Calculated properties

monoclinic Pt<sub>2</sub>Mg<sub>3</sub>Ba<sub>2</sub> (space group C2/m), (110) face, t<sub>film</sub> = 4.0 Å / r2SCAN / mean nearest-neighbour distance 2.668 angstrom / distance between the top and bottom atomic planes of the slab 3.719 angstrom / minimum interatomic distance 2.543 angstrom
rhombohedral CaSrCsO<sub>6</sub>I (space group R3) / r2SCAN (remark: doubtful: two programs disagree under PBEsol) / mean nearest-neighbour distance 2.076 angstrom
rhombohedral ZnCd<sub>4</sub>S<sub>4</sub>Se (space group R3m), (11-20) face, t<sub>film</sub> = 8.2 Å / HSE06 / mean nearest-neighbour distance 2.442 angstrom / distance between the top and bottom atomic planes of the slab 6.553 angstrom / minimum interatomic distance 2.267 angstrom
hexagonal Mo<sub>3</sub>RbSe<sub>3</sub> (space group P6<sub>3</sub>/m), (10-10) face, t<sub>film</sub> = 8.0 Å / r2SCAN / mean nearest-neighbour distance 2.739 angstrom / distance between the top and bottom atomic planes of the slab 5.634 angstrom / minimum interatomic distance 2.621 angstrom
Cu<sub>8</sub>AuNi<sub>2</sub>, (001) thin film, film thickness ~11 Å, plane indexed on the ordered lattice, Li replacing the outermost Cu atoms / PBEsol / mean nearest-neighbour distance 2.454 angstrom / thickness between the outermost atoms 10.94 angstrom / nearest-neighbour separation between a substitutional atom and the host film 2.639 angstrom
tetragonal ZnCuPt<sub>2</sub> (space group I4/mmm), (100) face, t<sub>film</sub> = 5.9 Å / r2SCAN / mean nearest-neighbour distance 2.610 angstrom / distance between the top and bottom atomic planes of the slab 4.032 angstrom / minimum interatomic distance 2.569 angstrom
Cs2BaCd2Se4 (space group C2/m), (010) surface, 6.7 Å film / HSE06 / mean nearest-neighbour distance 2.834 angstrom / distance between the top and bottom atomic planes of the slab 4.664 angstrom / minimum interatomic distance 2.432 angstrom
monoclinic RuLaSi<sub>2</sub> (space group P2<sub>1</sub>/m), (010) face, t<sub>film</sub> = 10.2 Å / r2SCAN / mean nearest-neighbour distance 2.556 angstrom / distance between the top and bottom atomic planes of the slab 8.316 angstrom / minimum interatomic distance 2.321 angstrom
orthorhombic CuAg<sub>9</sub> (space group Pmmm), (110) face, t<sub>film</sub> = 4.6 Å / r2SCAN / mean nearest-neighbour distance 2.785 angstrom / distance between the top and bottom atomic planes of the slab 2.369 angstrom / minimum interatomic distance 2.481 angstrom
hexagonal Ti<sub>2</sub>Si (space group P6<sub>3</sub>/mmc), (11-20) face, t<sub>film</sub> = 8.8 Å / r2SCAN / mean nearest-neighbour distance 2.600 angstrom / distance between the top and bottom atomic planes of the slab 6.945 angstrom / minimum interatomic distance 2.559 angstrom
silver aluminum telluride, (010) thin film, parent-cubic {110} orientation, thickness of about 9 Å, with replacement of the outermost tellurium by sulfur / PBEsol / mean nearest-neighbour distance 2.363 angstrom / thickness between the outermost atoms 5.883 angstrom / nearest-neighbour separation between a substitutional atom and the host film 2.175 angstrom
rhombohedral chromium aluminum carbide (space group R-3m), (11-20) face, t<sub>film</sub> = 8.4 Å / r2SCAN / mean nearest-neighbour distance 2.113 angstrom / distance between the top and bottom atomic planes of the slab 7.118 angstrom / minimum interatomic distance 1.928 angstrom
monoclinic Pt<sub>5</sub>Ge (space group C2/m), (110) face, t<sub>film</sub> = 8.9 Å / r2SCAN / mean nearest-neighbour distance 2.532 angstrom / distance between the top and bottom atomic planes of the slab 7.159 angstrom / minimum interatomic distance 2.492 angstrom
AuTa<sub>4</sub>, (001) thin film, parent-cubic {110} orientation, thickness of about 11 Å, with replacement of the outermost tantalum by niobium / PBEsol / mean nearest-neighbour distance 2.774 angstrom / thickness between the outermost atoms 8.846 angstrom / nearest-neighbour separation between a substitutional atom and the host film 2.761 angstrom
monoclinic AlGa<sub>2</sub>P<sub>3</sub> (space group C2), (100) face, t<sub>film</sub> = 17.3 Å / r2SCAN / mean nearest-neighbour distance 2.347 angstrom / distance between the top and bottom atomic planes of the slab 15.82 angstrom / minimum interatomic distance 2.312 angstrom
cubic PtRuP (space group F-43m), (110) face, t<sub>film</sub> = 15.7 Å / r2SCAN / mean nearest-neighbour distance 2.370 angstrom / distance between the top and bottom atomic planes of the slab 13.77 angstrom / minimum interatomic distance 2.281 angstrom
tetragonal LaCaSe<sub>2</sub> (space group I4<sub>1</sub>/amd), (001) face, t<sub>film</sub> = 17.8 Å / r2SCAN / mean nearest-neighbour distance 2.947 angstrom / distance between the top and bottom atomic planes of the slab 15.36 angstrom / minimum interatomic distance 2.831 angstrom
monoclinic CdCu<sub>2</sub>SiS<sub>3</sub>Se (space group Cm), (010) face, t<sub>film</sub> = 3.9 Å / HSE06 / mean nearest-neighbour distance 2.223 angstrom / distance between the top and bottom atomic planes of the slab 3.517 angstrom / minimum interatomic distance 2.149 angstrom
tetragonal HfBa<sub>2</sub>S<sub>2</sub>Se<sub>2</sub> (space group I4/mmm), (100) face, t<sub>film</sub> = 12.3 Å / HSE06 / mean nearest-neighbour distance 2.744 angstrom / distance between the top and bottom atomic planes of the slab 10.29 angstrom / minimum interatomic distance 2.372 angstrom
hexagonal InCuSc (space group P-62m), (10-10) face, t<sub>film</sub> = 12.7 Å / r2SCAN / mean nearest-neighbour distance 2.712 angstrom / distance between the top and bottom atomic planes of the slab 11.26 angstrom / minimum interatomic distance 2.651 angstrom
TiVC (space group I-4m2), (100) surface, 8.2 Å film / r2SCAN / mean nearest-neighbour distance 2.003 angstrom / distance between the top and bottom atomic planes of the slab 6.415 angstrom / minimum interatomic distance 1.922 angstrom
orthorhombic ordered K<sub>0.6</sub>Na<sub>0.4</sub>I (space group Immm), (010) face, t<sub>film</sub> = 6.8 Å / HSE06 / mean nearest-neighbour distance 3.329 angstrom / distance between the top and bottom atomic planes of the slab 4.126 angstrom / minimum interatomic distance 3.157 angstrom
monoclinic Cu<sub>2</sub>Ag<sub>3</sub>Co (space group C2/m), (100) face, t<sub>film</sub> = 12.3 Å / r2SCAN / mean nearest-neighbour distance 2.586 angstrom / distance between the top and bottom atomic planes of the slab 11.17 angstrom / minimum interatomic distance 2.476 angstrom
AuSb (space group Fm-3m), (110) surface, 10.0 Å film / r2SCAN / mean nearest-neighbour distance 2.790 angstrom / distance between the top and bottom atomic planes of the slab 7.939 angstrom / minimum interatomic distance 2.742 angstrom